Simulation summary

At the r²SCAN+rVV10 level, AgAl2CuO4 (C2/c, No. 15) shows an enthalpy of formation of -2.3 eV atom⁻¹.
According to r2SCAN meta-GGA, filled skutterudite As12LaRu4 (Im-3, No. 204) has an enthalpy of formation of -0.6 eV atom⁻¹.